DFT results

rev-vdW-DF2 run on bare α-Al2O3(0001), band of the antisymmetric Al-O stretch of O bonded to three Al and Hf (mixed with the skeletal bend at Al bonded to six O; one mode per cell) at the reacting site after the step HfCl4 → HfCl3* + Cl*, 1.4 nm² cell (remark: not checked against measurements; the product may have lower forms) finished: surface-normal component of the infrared intensity per cell = 35 km/mol
r2SCAN-D4//ωB97X-D3(BJ) run on H-loss channel forming As(CF3)⁻ in DEA to gaseous AsH(CF3) (remark: not checked against measurements) finished: reaction threshold energy from thermochemistry at 0 K = 1.21 eV
transition-state theory on optB88-vdW//r2SCAN+rVV10 run on bare Mo(110), reaction [C4H9S]* + MoCl5 → Cl* + [C4H9S]MoCl4* at a full inhibitor layer of butanethiol (bound by BuSH → C4H9S* + ½ H2; 5.9 per nm²), less one molecule per cell,, 1.54 nm² cell, gas at 10 Pa (remark: not checked against measurements; from a constrained structure, not a true saddle; the top may be a constrained point on the way into the layer; with estimated vibrations) finished: log10 of the reactive sticking probability at 400 °C = 0.0
scalar-relativistic r2SCAN run on isolated neutral C–Tl atom pair, lowest electronic state found, relative to the separate atoms (remark: not checked against measurements; lacks spin-orbit coupling, which matters here) finished: energy relative to the separated atoms at R = 0.8 Å = 153.3 eV, energy relative to the separated atoms at R = 0.9 Å = 93.85 eV, energy relative to the separated atoms at R = 1 Å = 58.45 eV, energy relative to the separated atoms at R = 1.1 Å = 36.50 eV, energy relative to the separated atoms at R = 1.2 Å = 22.52 eV, energy relative to the separated atoms at R = 1.3 Å = 13.49 eV
r²SCAN run on oxygen vacancy (V_O) close to the interface between amorphous HfO2 and amorphous In3GaZn2O8, 0.8 Å into the amorphous HfO2 from interface 1 (remark: one site in one model; shallow levels aren't counted; the defect moves or rebonds away from this site; a lower structure may be missing) finished: only stable charge state within the gap of amorphous In3GaZn2O8 = 2 e
ωB97X-D3(BJ) run on SiHCl3 + SiH4 → SiH3SiHCl2 + HCl silylation transition state in the gas phase, singlet path finished: length of the Si-Cl bond being cleaved = 2.54 angstrom, MBO(Si–Cl) for the breaking bond = 0.52, length of the H-Si bond being cleaved = 1.75 angstrom, MBO(H–Si) for the breaking bond = 0.33, Si–Si distance of the bond being formed = 2.58 angstrom, forming Si···Si Mayer bond order = 0.53
rev-vdW-DF2 run on formation of Mo(NH)Br3* and Br* from Mo(NH)Br4* on the Mo/N-terminated β-Mo2N(001) slab (remark: this method puts whole depositions too far uphill; the program warned about an electronic state) finished: reaction energy relative to isolated adsorbed species, without coadsorbate interactions = -0.90 eV
DFT-LDA run on polar orthorhombic (space group No. 29) HfO2 with Y on 6.25% of cation sites, compensating V_O on 1.56% and uncompensated V_O on 1.56% of O sites, stress-free, one quasi-random Hf30Y2O62 cell, uniform polarization reversal with oxygen crossing the cation planes, through Pbcm (remark: the same calculation in r2SCAN+rVV10 missed its lab check; real films switch at far lower fields) finished: intrinsic coercive field for forward switching, from the steepest slope of the energy path = 19.1 MV/cm, intrinsic coercive field for backward switching, from the steepest slope of the energy path = 17.5 MV/cm
PBE0-D3(BJ)//ωB97X-D3(BJ) run on metathesis reaction NbCl5 + AlH3 → NbHCl4 + AlH2Cl in the gas phase (remark: not checked against measurements) finished: ΔrH(298 K) = -60.0 kJ/mol
optB88-vdW//rev-vdW-DF2 run on the reaction NHCHCHNH* → NHCHCHN* + H* on Al/Ni-terminated NiAl(110) (remark: the same calculation in rev-vdW-DF2 missed its lab check) finished: activation energy from the adsorbed reactant = 0.93 eV, Ea,app (from the gas-phase reactant) = -1.30 eV
PBE0-D3(BJ) run on gas-phase reaction vtms → Si(CH2)(CH3)2 + C2H4, vtms: vinyltrimethylsilane, SiC5H12 (remark: the same calculation in ωB97M-V missed its lab check on main-group barriers) finished: activation enthalpy of an individual reaction step at 298 K = 343.5 kJ/mol, activation entropy at 298 K and 1 bar (one step) = 5 J/(mol K)
r²SCAN run on O interstitial in 3:1:2 (In:Ga:Zn) amorphous In-Ga-Zn oxide, at a site where it rests at charge 0 as a peroxide ion, with O bonded to Ga at 1.86 Å, In at 2.27 Å, and O bonded to Zn at 2.02 Å, In at 2.32 Å (remark: a learned potential made the glass; not checked against measurements, and a related check on crystals missed; a single hole may be bound too weakly; one site in one model) finished: transition level ε(−/0) measured down from the CBM = 0.14 eV, transition level ε(2−/−) measured down from the CBM = 0.65 eV, transition level ε(−/0) measured from the VBM = 1.08 eV, transition level ε(2−/−) measured from the VBM = 0.57 eV
transition-state theory on r2SCAN+rVV10 run on bare W(110), reaction Mo(MeCp)(CO)2(NO) → O* + C8H7MoNO2* (Mo(MeCp)(CO)2(NO) = dicarbonyl(methylcyclopentadienyl)(nitrosyl)molybdenum) at a full inhibitor layer of aniline (bound by aniline → C6H6N* + ½ H2; 2.0 per nm²), less one molecule per cell,, 1.48 nm² cell, gas at 10 Pa (remark: not checked against measurements; with estimated vibrations) finished: Arrhenius Ea of the reaction from the adsorbed state at 250 °C = 0.62 eV, log10(A / s⁻¹) for the reaction from the adsorbed state at 250 °C = 13.1, log10(k/s⁻¹) from the adsorbed state at 250 °C = 7.1, log10 of the reverse rate constant in s⁻¹ at 250 °C = -21.0, log10 of the reactive sticking probability at 250 °C = 0.0
LDA on r2SCAN+rVV10 geometries run on a free-standing (01-11) film of 6 cation layers cut from hexagonal (P-3m1) La2O3, indexed on a 3.9 × 3.9 × 6.1 Å cell, 2×1 cell, with 3 × (O replaced by NH) on each face per 55 Å² cell (remark: not checked against measurements; sensitive to the arrangement of H) finished: abs(E_vac(top face) − E_vac(bottom face)) = 0.00 eV
transition-state theory on r2SCAN+rVV10 run on bare Ru(0001), tricarbonyl(trimethylenemethane)ruthenium adsorbed on a full inhibitor layer of 1,3-dimethylimidazol-2-ylidene (bound by IMe → C5H7N2* + ½ H2; 3.8 per nm²), 1.57 nm² cell (remark: not checked against measurements; with estimated vibrations) finished: lg(k_des/s⁻¹), molecular desorption, T = 150 °C = 12.4
ωB97M-V without VV10//ωB97X-D3(BJ) run on gaseous InCl2(NiPr2), name: dichloro(diisopropylamido)indium finished: net dipole moment = 4.06 D
r2SCAN+rVV10 run on a 4-atom Ta cluster on bare TiC(100), lowest flat-lying form finished: shortest Ta-Ta distance in the cluster = 2.58 angstrom, shortest distance to a surface C atom = 1.99 angstrom, net atomic charge summed over the cluster, Bader method = 1.39 e, Hirshfeld net spin population N↑ − N↓ of the cluster = 0.0 μ_B, cluster adhesion energy referenced to the unrelaxed gas-phase cluster in its supported shape (positive means bound) = 13.47 eV
r2SCAN+rVV10 run on P21/c ZrO2 with 6.25% of the cations replaced by Ce, clamped to the polar phase's (001) plane at -3% biaxial strain, in its own lowest orientation, one quasi-random Zr30Ce2O64 cell (remark: the monoclinic phase is strongly distorted) finished: lattice angle β = 98.3 deg, cell volume normalized per cation site = 34.35 Å³, mean of the two in-plane normal stresses (positive in tension) = -11.7 GPa
PBEsol + Boltzmann transport with a constant mean free path run on Hf3Ni4Ge4 (Immm), r2SCAN structure, axes a < b < c (remark: the same calculation in r2SCAN missed its lab check; so anisotropic that a polycrystal's value can lie far from the mean) finished: ordinary RH at 295 K (H ∥ a, low-field limit, negative if electron-like) = 7.19 ×10⁻¹⁰ m³/C, ordinary Hall effect (OHE) coefficient in a weak b-axis magnetic field at 295 K (negative for electrons) = -14.8 ×10⁻¹⁰ m³/C, low-field ordinary Hall coefficient RH at 295 K for B ∥ c = 29.9 ×10⁻¹⁰ m³/C, orientationally averaged weak-field ordinary Hall coefficient at 295 K = 7.43 ×10⁻¹⁰ m³/C
rev-vdW-DF2 on r2SCAN+rVV10 geometries run on one W adatom on free-standing monolayer 1H-MoS2 with two S vacancies, one per face at the closest possible separation, under 6% biaxial tensile strain (remark: not checked against measurements) finished: Eb for penetration through the sheet, from the landing site = 1.05 eV
r²SCAN run on Sc-doped wurtzite AlN (33.3% of cations replaced), dopants in full columns along [0001], stress-free, Al32Sc16N48 cell, uniform polarization reversal through the layered hexagonal structure finished: spontaneous polarisation along c, taken as half the switched charge = 111.3 μC cm⁻²
harmonic transition-state theory on r2SCAN+rVV10//rev-vdW-DF2 run on reaction NbCp(CO)3* → Nb(CO)3* + (Cp)* on Si-terminated NbSi2(10-12) (remark: the same calculation in rev-vdW-DF2 missed its lab check on barriers; the saddle has no imaginary mode on a rigid slab; the surface itself rearranges; the barrier may be too low, as DFT didn't follow the whole path; the barrier may be far too high, as the path may not begin at the reactant's lowest pose; DFT didn't follow the whole path) finished: lg(k_rev/s⁻¹) at 300 °C, site-normalised, unit coverages = 0.0
ωB97M-V//ωB97X-D3(BJ) run on gaseous AgF2, name: silver difluoride finished: Ag 4d character of the excess-electron orbital in the relaxed anion = 47 %, F 2p character of the excess-electron orbital in the relaxed anion = 30 %, Ag 5s character of the excess-electron orbital in the relaxed anion = 20 %, rms radius of the anion orbital holding the extra electron after geometry relaxation = 1.5 angstrom
r2SCAN+rVV10 run on wurtzite ZnO with Ca on 25% of the cation sites, stress-free, one quasi-random Zn36Ca12O48 cell finished: Bader charge of Zn (average) = 1.27 e, Bader charge of Ca (average) = 1.54 e, Bader charge of O (average) = -1.34 e
r2SCAN+rVV10 run on charge-compensated Ga/Sc co-doped polar orthorhombic Hf0.5Zr0.5O2 (Pca2_1) with Ga on 3.12% and Sc on 3.12% of cation sites and vacancies on 1.56% of O sites, stress-free, one quasi-random Hf15Zr15GaScO63 cell, uniform polarization reversal with oxygen crossing the cation planes, through Pbcm finished: mean anion shift relative to the cation sublattice = 0.716 angstrom, effective anion charge averaged over the switching path = -2.02 e
PBEsol on HSE06 geometries run on amorphous InGaZnO4 with an amorphous SiO2 overlayer (model #2), model's 2 O atoms bonded to two Si and one In in the amorphous SiO2 in a stack (remark: atoms' shifts narrowly missed their lab check; one small model of the interface; includes this model's interface dipole) finished: mean initial-state O 1s core-level shift (CLS), referenced to the average BE inside the a-InGaZnO4 = 0.96 eV, minimum O 1s binding-energy shift in the initial-state approximation, referenced to the mean line inside the amorphous InGaZnO4 layer = 0.54 eV, highest O 1s core-level BE shift excluding final-state effects, referenced to the mean line inside the amorphous InGaZnO4 = 1.39 eV
CCSD(T)//ωB97X-D3(BJ) run on the gas-phase dissociative ionization e⁻ + FeF2(CO) → FeF(CO)⁺ + F + 2 e⁻ (remark: not checked against measurements) finished: reaction threshold energy from thermochemistry at 0 K = 12.89 eV
ωB97M-V/SMD//B3LYP-D4 run on the first transition state in the aqueous oxidation of the Ge-Si bond of GeHF2-SiH3 (a cluster model of SiGe) by peracetic acid, 3 further explicit waters, etchant at 1 mol/L, multistep oxidation; at this point: Si-O forms and H transfer finished: WBI(Ge–Si_leaving) = 0.91, IAO-derived charge of the germanium center = 1.09 e, IAO atomic charge on the departing Si atom = 0.53 e
r2SCAN ΔSCF run on TiN(111)/orthorhombic Hf0.5Zr0.5O2/TiN(111) stack with 5.6 additional O atoms per nm², O atom (bonded to 2 Zr at 2.10 to 2.43 Å and 2 Hf at 2.13 to 2.33 Å; 4.0 Å into the orthorhombic Hf0.5Zr0.5O2 from the electrode's outer plane that the polarization points away from) in a stack (remark: atoms' shifts narrowly missed their lab check; one small model of the interface; the oxide has a head-to-head domain wall; the shift's zero is unsure by a few tenths of an eV) finished: ΔEB(O 1s) relative to the average at 3–5.5 Å from the metal in orthorhombic Hf0.5Zr0.5O2 = -0.19 eV
r²SCAN run on missing germanium atom near the interface of pseudomorphic Si0.75Ge0.25 on Si(001), 7.6 Å into the Si0.75Ge0.25 from interface 1, at a site bonded to 2 Ge + 2 Si (remark: one site in one model; shallow levels aren't counted; a nearby site is lower; a lower state of another sort isn't counted) finished: equilibrium charge state with EF = E_VBM of Si0.75Ge0.25 = 0.00 e, most stable defect charge when the Fermi energy is at the bottom of the Si0.75Ge0.25 conduction band = -2 e
a collision-limit estimate on ωB97M-V//PBE0-D3(BJ) run on the gas-phase reaction Ti(vinyl)4 → Ti(vinyl)3 + vinyl (remark: not checked against measurements) finished: log10 k∞ (s⁻¹), upper bound, 200 °C = -8.9, log10 k∞ (s⁻¹), upper bound, 300 °C = -4.1, log10 k∞ (s⁻¹), upper bound, 400 °C = -0.7
ωB97M-V/C-PCM//B3LYP-D4 run on the aqueous cleavage of the Si-H bond of Si(NH2)3-H (a cluster model of hydrogen-rich nitride or polysilazane) by OH⁻, 3 further explicit waters, etchant at 1 mol/L, associative path (remark: this method missed its lab check; the change with temperature is unreliable) finished: base-10 logarithm of the per-bond Eyring rate in s⁻¹ at 80 °C and an etchant concentration of 1 mol L⁻¹ = 1.4